{"formula": "YGa3", "sg": "Pm-3m", "xc": "DFT (r2SCAN)", "theoretical bandgap energy [eV]": 0.00}
{"formula": "PbMgF6", "sg": "R-3", "xc": "r²SCAN+rVV10", "K_0 [GPa]": 33}
{"formula": "Co5Ce2P3", "sg": "No. 115", "xc": "DFT (r2SCAN)", "density ρ [g/cm³]": 7.77, "E_coh per atom [eV/atom]": 5.01, "density of states at the Fermi energy [per eV per atom]": 0.307}
{"formula": "Cs34Sr7S24", "sg": "P1", "xc": "HSE06 under pressure (with r²SCAN's cells and pressures)", "volume deformation potential a_V of the smallest direct HSE06 gap [eV]": -1.98}